Simulation summary

When the aqueous cleavage of the Ge-N bond of GeF3-NH2 (a cluster model of the oxidised surface of a nitride of Ge) by HF (3 further explicit waters, etchant at 1 mol/L, associative path) is calculated with ωB97M-V/C-PCM//B3LYP-D4 (remark: this method missed its lab check; the change with temperature is unreliable), the log10 of the reaction rate per bond in 1/s from the Eyring equation at 80 °C with 1 M etchant is -1.4.
When the aqueous cleavage of the Ge-O bond of Ge(SiH3)3-OH (a cluster model of SiGe) by HF with H3O⁺ (3 further explicit waters, etchant at 1 mol/L, its parts already together, associative path) is calculated with PBE0-D3(BJ)/SMD//B3LYP-D4 (remark: this method missed its lab check; the change with temperature is unreliable; rough, as its top isn't a saddle), the log10(k_Eyring/s⁻¹) per bond at 80 °C with 1 mol/L pre-associated etchant is 6.0.
We ran r²SCAN-D4/SMD//B3LYP-D4 on H₃PO₄ attack on a Si(OH)₃-OSi(OH)₃ cluster representing SiO₂ with Si–O bond rupture in aqueous medium (4 additional explicit water molecules, 1 M etchant, associative mechanism) (remark: this method missed its lab check; the change with temperature is unreliable) and found that its log10 of the reaction rate per bond in 1/s from the Eyring equation at 80 °C with 1 M etchant is 2.5 and its log10 of the reaction rate per bond in 1/s from the Eyring equation at 160 °C with 1 M etchant is 2.1.
When the Ge(GeH₃)₃-GeH₃ + ClO⁻ reaction (aqueous Ge-Ge oxidation, cluster model of Ge) (concerted oxidation with 3 additional explicit waters, etchant concentration 1 mol L⁻¹) is calculated with r²SCAN-D4/SMD//B3LYP-D4 (remark: this method missed its lab check; the change with temperature is unreliable; only the oxidant's O transfer was searched, and its Cl transfer may be much faster; ωB97M-V's barriers for Ge and SiGe are far above those from measured etch rates), the log10 of the reaction rate per bond in 1/s from the Eyring equation at 80 °C with 1 M etchant is 0.0.
When HF-induced Hf–N bond rupture in the oxidized hafnium nitride surface model HfF₃-NH₂ under aqueous conditions (3 extra explicit H2O, [etchant] = 1 M, incoming ligand coordinates to the metal first) is calculated with ωB97M-V/C-PCM//B3LYP-D4 (remark: this method missed its lab check; the change with temperature is unreliable; the metal has fewer neighbors than in many solids, so may react far more easily than its film; the metal may hold too few waters; ωB97M-V's barriers on metals are below measured ones), the log10 of the reaction rate per bond in 1/s from the Eyring equation at 80 °C with 1 M etchant is 6.4.
When H₃PO₄ attack on a Ga(OH)₂(H₂O)-PH₂ cluster representing GaP with Ga–P bond rupture in aqueous medium (1 further explicit water, 1 mol/L etchant, metal-first pathway (the new group binds the metal first)) is calculated with PBE0-D3(BJ)/SMD//B3LYP-D4 (remark: this method missed its lab check; the change with temperature is unreliable; the metal has fewer neighbors than in many solids, so may react far more easily than its film; the metal may hold too few waters; ωB97M-V's barriers on metals are below measured ones), the log10 of the reaction rate per bond in 1/s from the Eyring equation at 80 °C with 1 M etchant is 5.4 and the log10 of the reaction rate per bond in 1/s from the Eyring equation at 160 °C with 1 M etchant is 6.9.
When Ti–O bond cleavage in Ti(OH)₃-OTi(OH)₃ (a cluster model of TiO₂) by F⁻ in aqueous solution (4 extra explicit H2O, [etchant] = 1 M, incoming ligand coordinates to the metal first) is calculated with LC-ωPBE-D3(BJ)/SMD//B3LYP-D4 (remark: this method missed its lab check; the change with temperature is unreliable; the metal has fewer neighbors than in many solids, so may react far more easily than its film; the metal may hold too few waters; ωB97M-V's barriers on metals are below measured ones; forms with a further bridge, which can be much lower, were left out), the log10 of the reaction rate per bond in 1/s from the Eyring equation at 80 °C with 1 M etchant is 7.6.
We ran PBE0-D3(BJ)/SMD//B3LYP-D4 on the reaction of SnF₃-NHSn(OH)₃ (a model cluster for the oxidized tin nitride surface) with H₂O₂ in water that breaks the Sn–N bond without O–O cleavage (3 extra explicit H2O, [etchant] = 1 M, incoming ligand coordinates to the metal first) (remark: this method missed its lab check; the change with temperature is unreliable; the metal has fewer neighbors than in many solids, so may react far more easily than its film; the metal may hold too few waters; ωB97M-V's barriers on metals are below measured ones; forms with a further bridge, which can be much lower, were left out) and found that its log10 of the reaction rate per bond in 1/s from the Eyring equation at 80 °C with 1 M etchant is 0.4.
When Si nitride Si-N bond cleavage by HF₂⁻ (Si(NH₂)₂(OH)-NHSiH₃ cluster, aqueous phase) (1 additional explicit water molecule(s), etchant 1 mol/L, associative pathway) is calculated with DLPNO-CCSD(T)/CBS//B3LYP-D4 plus ωB97M-V/SMD solvation (remark: this method missed its lab check; the change with temperature is unreliable; probably overstates the barrier, as another protonated group would leave first; with so few waters the barrier may be far off; ωB97M-V's Si-N barriers are far below those from measured etch rates), the log10 of the reaction rate per bond in 1/s from the Eyring equation at 80 °C with 1 M etchant is 2.3.
We ran LC-ωPBE-D3(BJ)/SMD//B3LYP-D4 on the aqueous cleavage of the Hf-O bond of Hf(OH)3-OY(OH)2(H2O) (a cluster model of doped or mixed HfO2) by F⁻ (3 extra explicit H2O, [etchant] = 1 M, incoming ligand coordinates to the metal first) (remark: this method missed its lab check; the change with temperature is unreliable; the metal has fewer neighbors than in many solids, so may react far more easily than its film; the metal may hold too few waters; ωB97M-V's barriers on metals are below measured ones; forms with a further bridge, which can be much lower, were left out) and found that its log10 of the reaction rate per bond in 1/s from the Eyring equation at 80 °C with 1 M etchant is 5.6.
When water attack on cluster-modeled HfO₂ (Hf(OH)₃-OHf(OH)₃) with Hf-O bond rupture in aqueous solution (+4 explicit H2O, pure H2O, hydrolysis) is calculated with r²SCAN-D4/SMD//B3LYP-D4 (remark: this method missed its lab check; the change with temperature is unreliable; the metal has fewer neighbors than in many solids, so may react far more easily than its film; the metal may hold too few waters; ωB97M-V's barriers on metals are below measured ones; forms with a further bridge, which can be much lower, were left out), the log₁₀(k_TST/s⁻¹) per bond (pure H₂O, 80 °C) is 4.7 and the log₁₀(k_TST/s⁻¹) per bond (pure H₂O, 160 °C) is 6.2.
We ran LC-ωPBE-D3(BJ)/SMD//B3LYP-D4 on H₂PO₄⁻-induced splitting of the Si–O bond in the borosilicate glass model Si(OH)₃-OB(OH)₂ under aqueous conditions (3 additional explicit water molecules, 1 M etchant, associative mechanism) (remark: this method missed its lab check; the change with temperature is unreliable) and found that its log10 of the reaction rate per bond in 1/s from the Eyring equation at 80 °C with 1 M etchant is 3.8 and its log10 of the reaction rate per bond in 1/s from the Eyring equation at 160 °C with 1 M etchant is 3.4.
When the aqueous cleavage of the Si-O bond of SiF3-OH by H3PO4 (3 further explicit waters, etchant at 1 mol/L, associative path) is calculated with ωB97M-V/C-PCM//B3LYP-D4 (remark: this method missed its lab check; the change with temperature is unreliable; rough, as its top isn't a saddle), the log10 of the reaction rate per bond in 1/s from the Eyring equation at 80 °C with 1 M etchant is 5.4 and the log10 of the reaction rate per bond in 1/s from the Eyring equation at 160 °C with 1 M etchant is 5.0.
When the aqueous cleavage of the Ge-Ge bond of GeH3-GeH3 (a cluster model of germanium) by HF2⁻ with NH4⁺ (adduct-free direct pathway, 1 M etchant as a preformed complex, 3 added explicit waters) is calculated with LC-ωPBE-D3(BJ)/SMD//B3LYP-D4 (remark: this method missed its lab check; the change with temperature is unreliable; ωB97M-V's barriers for Ge and SiGe are far above those from measured etch rates), the log10(k_Eyring/s⁻¹) per bond at 80 °C with 1 mol/L pre-associated etchant is -11.7.
When Zn–Se bond oxidation in Zn(OH)(H₂O)₂-SeH (ZnSe cluster model) by aqueous Br₂ (3 extra explicit H2O, [etchant] = 1 M, multistep oxidation pathway) is calculated with ωB97M-V/C-PCM//B3LYP-D4 (remark: this method missed its lab check; the change with temperature is unreliable; the metal has fewer neighbors than in many solids, so may react far more easily than its film; the metal may hold too few waters; ωB97M-V's barriers on metals are below measured ones), the log10 of the reaction rate per bond in 1/s from the Eyring equation at 80 °C with 1 M etchant is 11.5.
We ran ωB97M-V/C-PCM//B3LYP-D4 on HF₂⁻ attack on a Ti(OH)₃-OTi(OH)₃ cluster representing TiO₂ with Ti–O bond rupture in aqueous medium (6 extra explicit H2O, [etchant] = 1 M, incoming ligand coordinates to the metal first) (remark: this method missed its lab check; the change with temperature is unreliable; a lower path may exist; the metal has fewer neighbors than in many solids, so may react far more easily than its film; the metal may hold too few waters; ωB97M-V's barriers on metals are below measured ones; forms with a further bridge, which can be much lower, were left out) and found that its log10 of the reaction rate per bond in 1/s from the Eyring equation at 80 °C with 1 M etchant is 6.7.
When the wet hydrolysis step breaking the Si–C bond of Si(OH)₃–CH₂F, a low-k film cluster model with or without prior plasma exposure (associative mechanism, in pure water, 3 extra water molecules treated explicitly) is calculated with DLPNO-CCSD(T)/CBS//B3LYP-D4 plus ωB97M-V/SMD solvation (remark: this method missed its lab check; the change with temperature is unreliable), the log₁₀(k_TST/s⁻¹) per bond (pure H₂O, 80 °C) is -16.6 and the log₁₀(k_TST/s⁻¹) per bond (pure H₂O, 160 °C) is -12.9.
We ran r²SCAN-D4/SMD//B3LYP-D4 on the aqueous cleavage of the Ge-H bond of GeH2(GeH3)-H (a cluster model of germanium) by OH⁻ with N(CH3)4⁺ (3 further explicit waters, etchant at 1 mol/L, its parts already together, direct path with no adduct) (remark: this method missed its lab check; the change with temperature is unreliable; rough, as its top isn't a saddle; ωB97M-V's barriers for Ge and SiGe are far above those from measured etch rates) and found that its log10(k_Eyring/s⁻¹) per bond at 80 °C with 1 mol/L pre-associated etchant is -5.7.
When the acid-hydrolytic rupture of the Si–N linkage of SiF₃-N(SiH₃)₂ (a molecular model of silicon nitride) by H₃O⁺ in aqueous media (6 additional explicit water molecules, 1 M etchant, associative mechanism) is calculated with r²SCAN-D4/SMD//B3LYP-D4 (remark: this method missed its lab check; the change with temperature is unreliable; probably too high, as the hydronium must stay beside the bond; ωB97M-V's Si-N barriers are far below those from measured etch rates), the log10 of the reaction rate per bond in 1/s from the Eyring equation at 80 °C with 1 M etchant is 5.8 and the log10 of the reaction rate per bond in 1/s from the Eyring equation at 160 °C with 1 M etchant is 5.3.
When the aqueous cleavage of the Ge-O bond of GeH3-OH by acid hydrolysis with H3O⁺ (3 further explicit waters, etchant at 1 mol/L, associative path) is calculated with ωB97M-V/C-PCM//B3LYP-D4 (remark: this method missed its lab check; the change with temperature is unreliable), the log10 of the reaction rate per bond in 1/s from the Eyring equation at 80 °C with 1 M etchant is 6.6 and the log10 of the reaction rate per bond in 1/s from the Eyring equation at 160 °C with 1 M etchant is 6.3.
We ran r²SCAN-D4/SMD//B3LYP-D4 on the aqueous cleavage of the Si-O bond of SiH2(GeH3)-OH (a cluster model of SiGe) by water (3 further explicit waters, in pure water, associative path) (remark: this method missed its lab check; the change with temperature is unreliable) and found that its log₁₀(k_TST/s⁻¹) per bond (pure H₂O, 80 °C) is 0.0 and its log₁₀(k_TST/s⁻¹) per bond (pure H₂O, 160 °C) is 0.8.
When the aqueous cleavage of the Si-H bond of Si(OSiH3)2(SiH3)-H (a cluster model of silicon's native oxide) by F⁻ with NH4⁺ (associative mechanism, 3 additional explicit waters, preformed etchant complex at 1 mol/L) is calculated with r²SCAN-D4/SMD//B3LYP-D4 (remark: this method missed its lab check; the change with temperature is unreliable), the log10(k_Eyring/s⁻¹) per bond at 80 °C with 1 mol/L pre-associated etchant is 4.2.
We ran LC-ωPBE-D3(BJ)/SMD//B3LYP-D4 on the aqueous cleavage of the Ge-Ge bond of GeH3-GeH3 (a cluster model of germanium) by F⁻ with NH4⁺ (adduct-free direct pathway, 1 M etchant as a preformed complex, 3 added explicit waters) (remark: this method missed its lab check; the change with temperature is unreliable; ωB97M-V's barriers for Ge and SiGe are far above those from measured etch rates) and found that its log10(k_Eyring/s⁻¹) per bond at 80 °C with 1 mol/L pre-associated etchant is -12.4.
We ran LC-ωPBE-D3(BJ)/SMD//B3LYP-D4 on the reaction in water in which ClO⁻ oxidizes the Si-H bond of Si(GeH₃)₃-H (a molecular model of SiGe) (3 extra explicit H2O, [etchant] = 1 M, multistep oxidation pathway) (remark: this method missed its lab check; the change with temperature is unreliable; only the oxidant's O transfer was searched, and its Cl transfer may be much faster) and found that its log10 of the reaction rate per bond in 1/s from the Eyring equation at 80 °C with 1 M etchant is -7.6.